First-principles data

1. Hf3TaN (Pm-3m): HSE06 (remark: without LO-TO splitting) top zone-centre optical mode 517 cm-1
2. TiAg2 (P4/nmm): PET-MAD-S 1.6 (machine-learned potential) mean atomic volume 17.2 Å³ per atom
3. ZrTa2C3 (Immm): HSE06 mean atomic volume 11.5 Å³ per atom
4. Ga3Al2As4Sb (Imm2): PBEsol mean atomic volume 23.9 Å³ per atom
5. molybdenum, -3% uniaxial strain parallel to [001]: AM05 basal-plane ρλ 5.754 10⁻¹⁶ Ω m², product of resistivity and electron mean free path along the c direction 5.550 10⁻¹⁶ Ω m², strain energy E_s 20.11 meV/atom, axial stress under uniaxial loading (tensile positive) -13.50 GPa
6. MgAsSe2Br (C2/m): PET-OMat-S (machine-learned potential) G_Hill 12.98 GPa, modulus of elasticity (Hill average) 31.77 GPa, isotropic Poisson ratio (VRH) 0.224, polycrystalline P-wave velocity 2.934 km/s, v_t (polycrystal) 1.749 km/s, Debye temperature from elastic constants 193.6 K
7. Cd2Mg3ZnSe6 (P1): HSE06 mean atomic volume 26.6 Å³ per atom
8. MgK2ZnF6 (Fm-3m): SevenNet-l3i5 (machine-learned potential) (remark: without LO-TO splitting) top zone-centre optical mode 493 cm-1